DFT results

transition-state theory on r2SCAN+rVV10 gives the reaction La-O + NH3 → La-NH2 + H-O of one molecule with one La-O bond in non-crystalline La2O3 (at one 2.34 Å bond picked as typical, with the attacked La bonded to 7 O, and the leaving O to 4 La at angles of 96°, 102° and 102° to the bond) (remark: not checked against measurements; a learned potential made the glass; other bonds change too; the search is unsure in glasses with a metal; includes the molecule's move from another atom, where it may react more easily; the attacked bond doesn't fully break; a higher saddle may lie on the way; no tunnelling or back reaction) a log10 of the rate constant in s⁻¹ from the pre-reaction complex at 400 °C of 2.9 and a log10 of the rate constant in s⁻¹ from the pre-reaction complex at 900 °C of 7.3. RPBE + harmonic transition-state theory on rescaled rev-vdW-DF2 geometries and vibrations gives bulkward diffusion of N at Ni(111) (ferromagnetic) (2.1 N atoms/nm², from its most stable site on the surface to that up to 2.15 Å deep) (remark: the same calculation in rev-vdW-DF2 missed its lab check) a decimal logarithm of the rate constant k in reciprocal seconds at 200 °C of 0.1, a decimal logarithm of the rate constant k in reciprocal seconds at 300 °C of 2.3 and a decimal logarithm of the rate constant k in reciprocal seconds at 400 °C of 3.9. RPBE + harmonic transition-state theory on rescaled rev-vdW-DF2 geometries and vibrations predicts that diffusion of subsurface F toward the Si-terminated IrSi(011) surface (axes b < a < c, 1.3 F atoms/nm², from its most stable site 2.15 to 4.3 Å deep to that up to 2.15 Å deep) (remark: not checked against measurements; a whole plane shifted sideways, so it may depend on the slab's size) has a decimal logarithm of the rate constant k in reciprocal seconds at 200 °C of 8.4, a decimal logarithm of the rate constant k in reciprocal seconds at 300 °C of 9.2 and a decimal logarithm of the rate constant k in reciprocal seconds at 400 °C of 9.8. r2SCAN+rVV10 + harmonic transition-state theory on rescaled rev-vdW-DF2 geometries and vibrations gives diffusion of subsurface H toward the Al-terminated NiAl(100) surface (the most weakly bound atom of an adsorbed layer of 10.6 H atoms/nm² (7 per cell), with the others left on the surface, from its most stable site up to 2.15 Å deep to that on the surface, no tunneling) (remark: not checked against measurements) a decimal logarithm of the rate constant k in reciprocal seconds at 200 °C of 12.1, a decimal logarithm of the rate constant k in reciprocal seconds at 300 °C of 12.3 and a decimal logarithm of the rate constant k in reciprocal seconds at 400 °C of 12.5. r2SCAN+rVV10 + harmonic transition-state theory on rescaled rev-vdW-DF2 geometries and vibrations gives diffusion of subsurface N toward the Al-terminated Al3Ti(110) surface (the most weakly bound atom of an adsorbed layer of 5.7 N atoms/nm² (4 per cell), with the others left on the surface, from its most stable site 2.15 to 5 Å deep to that up to 2.15 Å deep) (remark: not checked against measurements; a lower route may have been missed) a decimal logarithm of the rate constant k in reciprocal seconds at 200 °C of 2.6, a decimal logarithm of the rate constant k in reciprocal seconds at 300 °C of 4.4 and a decimal logarithm of the rate constant k in reciprocal seconds at 400 °C of 5.7. transition-state theory on r2SCAN+rVV10 predicts that the reaction Si-C + HCl → Si-Cl + H-C of one molecule with one Si-C bond in a-SiOCN containing 11 at.% H (Si40O40N18C10H14 cell) (at one 1.98 Å bond picked for a low product, with the attacked Si bonded to 2 O, 1 N and 1 C, and the leaving C to 2 H and 2 Si at angles of 97°, 109° and 140° to the bond) (remark: not checked against measurements; the glass is a bond-switching model; other bonds change too; may be several orders of magnitude too high; no tunnelling or back reaction) has a log10 of the rate constant in s⁻¹ from the pre-reaction complex at 25 °C of -18.0 and a log₁₀ k_eff (effective rate per bond in s⁻¹, equilibrium with 1 bar gas, 25 °C) of -18.0. transition-state theory on r2SCAN+rVV10 gives the reaction Nb-O + H2 → Nb-H + H-O of one molecule with one Nb-O bond in non-crystalline Nb2O5 (at one 1.86 Å bond picked as typical, with the attacked Nb bonded to 6 O, and the leaving O to 2 Nb at an angle of 145° to the bond) (remark: not checked against measurements; a learned potential made the glass; other bonds change too; the search is unsure in glasses with a metal; reducing the cations instead may be far more favourable; the attacked bond doesn't fully break; no tunnelling or back reaction) a log10 of the rate constant in s⁻¹ from the pre-reaction complex at 400 °C of 1.2, a log₁₀ k_eff (effective rate per bond in s⁻¹, equilibrium with 1 bar gas, 400 °C) of -5.4, a log10 of the rate constant in s⁻¹ from the pre-reaction complex at 900 °C of 5.7 and a log₁₀ k_eff (effective rate per bond in s⁻¹, equilibrium with 1 bar gas, 900 °C) of -0.3. RPBE + harmonic transition-state theory on rescaled rev-vdW-DF2 geometries and vibrations gives outward hopping of N atoms at the Ti5Si3(0001) surface with Si/Ti termination (the most weakly bound atom of an adsorbed layer of 4.2 N atoms/nm² (2 per cell), with the others left on the surface, from its most stable site 2.15 to 4.3 Å deep to that up to 2.15 Å deep) (remark: not checked against measurements) a decimal logarithm of the rate constant k in reciprocal seconds at 200 °C of -20.0, a decimal logarithm of the rate constant k in reciprocal seconds at 300 °C of -14.3 and a decimal logarithm of the rate constant k in reciprocal seconds at 400 °C of -10.2. BEEF-vdW + harmonic transition-state theory on rescaled rev-vdW-DF2 geometries and vibrations gives inward diffusion of F at the Rh(110) surface (1.6 F atoms/nm², from its most stable site on the surface to that up to 2.15 Å deep) (remark: not checked against measurements; the saddle leads to a state with a displaced host atom) a decimal logarithm of the rate constant k in reciprocal seconds at 200 °C of -34.0, a decimal logarithm of the rate constant k in reciprocal seconds at 300 °C of -25.9 and a decimal logarithm of the rate constant k in reciprocal seconds at 400 °C of -20.2. r2SCAN+rVV10 + harmonic transition-state theory on rescaled rev-vdW-DF2 geometries and vibrations gives diffusion of subsurface N toward the Si-terminated NbSi2(10-12) surface (1.0 N atoms/nm², from its most stable site up to 2.15 Å deep to that on the surface) (remark: not checked against measurements) a decimal logarithm of the rate constant k in reciprocal seconds at 200 °C of 6.8, a decimal logarithm of the rate constant k in reciprocal seconds at 300 °C of 7.9 and a decimal logarithm of the rate constant k in reciprocal seconds at 400 °C of 8.7. BEEF-vdW + harmonic transition-state theory on rescaled rev-vdW-DF2 geometries and vibrations gives F in-diffusion at Si-terminated NiSi2(111) (the most weakly bound atom of an adsorbed layer of 5.9 F atoms/nm² (3 per cell), with the others left on the surface, from its most stable site on the surface to that up to 2.58 Å deep) (remark: not checked against measurements; a whole plane shifted sideways, so it may depend on the slab's size; the saddle leads to a state with another adatom moved) a decimal logarithm of the rate constant k in reciprocal seconds at 200 °C of -31.1, a decimal logarithm of the rate constant k in reciprocal seconds at 300 °C of -23.6 and a decimal logarithm of the rate constant k in reciprocal seconds at 400 °C of -18.3. BEEF-vdW + harmonic transition-state theory on rescaled rev-vdW-DF2 geometries and vibrations gives inward diffusion of O at the Ni/Si-terminated NiSi(010) surface (axes b < a < c, the most weakly bound atom of an adsorbed layer of 10.4 O atoms/nm² (6 per cell), with the others left on the surface, from its most stable site up to 2.15 Å deep to that 2.15 to 4.3 Å deep) (remark: not checked against measurements; a whole plane shifted sideways, so it may depend on the slab's size; metastable, as a structure with another adatom moved lies lower) a decimal logarithm of the rate constant k in reciprocal seconds at 200 °C of -9.7, a decimal logarithm of the rate constant k in reciprocal seconds at 300 °C of -5.7 and a decimal logarithm of the rate constant k in reciprocal seconds at 400 °C of -3.0. transition-state theory on r2SCAN+rVV10 predicts that the reaction Al-O + NH3 → Al-NH2 + H-O of one molecule with one Al-O bond in amorphous LaAlO3 (at one 1.78 Å bond picked for a low transition state and for a low product, with the attacked Al bonded to 4 O, and the leaving O to 3 Al and 1 La at angles of 91°, 92° and 175° to the bond) (remark: not checked against measurements; a learned potential made the glass; other bonds change too; may be several orders of magnitude too high; the search is unsure in glasses with a metal; no tunnelling or back reaction) has a log10 of the rate constant in s⁻¹ from the pre-reaction complex at 25 °C of 0.2 and a log₁₀ k_eff (effective rate per bond in s⁻¹, equilibrium with 1 bar gas, 25 °C) of 0.2. rev-vdW-DF2 + harmonic transition-state theory predicts that carbon ingress at the (100) face of tungsten (1.2 C atoms/nm², from its most stable site on the surface to that up to 2.15 Å deep) (remark: this method missed its lab check) has a decimal logarithm of the rate constant k in reciprocal seconds at 200 °C of -15.2, a decimal logarithm of the rate constant k in reciprocal seconds at 300 °C of -10.2 and a decimal logarithm of the rate constant k in reciprocal seconds at 400 °C of -6.7. rev-vdW-DF2 + harmonic transition-state theory predicts that F in-diffusion at the Al-terminated (110) surface of γ-TiAl (indices of the four-atom cell, the most weakly bound atom of an adsorbed layer of 4.4 F atoms/nm² (3 per cell), with the others left on the surface, from its most stable site on the surface to that up to 2.15 Å deep) (remark: not checked against measurements; the saddle leads to a state with another adatom moved) has a decimal logarithm of the rate constant k in reciprocal seconds at 200 °C of -13.7, a decimal logarithm of the rate constant k in reciprocal seconds at 300 °C of -9.1 and a decimal logarithm of the rate constant k in reciprocal seconds at 400 °C of -5.9. rev-vdW-DF2 + harmonic transition-state theory gives fluorine ingress at the (100) face of molybdenum (1.3 F atoms/nm², from its most stable site up to 2.15 Å deep to that 2.15 to 4.3 Å deep) (remark: not checked against measurements) a decimal logarithm of the rate constant k in reciprocal seconds at 200 °C of 3.6, a decimal logarithm of the rate constant k in reciprocal seconds at 300 °C of 5.1 and a decimal logarithm of the rate constant k in reciprocal seconds at 400 °C of 6.1.